BiAlS3 (R3c) by r2SCAN -> calculated lowest direct band-gap energy E_dir 2.160 eV
ordered Ge0.5Si2.5N4 (Pm, #6) by CHGNet 0.3.0 (machine-learned potential) -> volume per atom 11.0 Å^3/atom
Au2 Ba1 (P6/mmm, #191) by PBE+D3(BJ) -> mean Fermi speed 7.121 10⁵ m/s
B2 In2 N3 P1 (P3m1, #156) by PBE+D3(BJ) -> density of electronic states g(E) within roughly 0.2 eV on either side of the Fermi level 0.275 states/eV per atom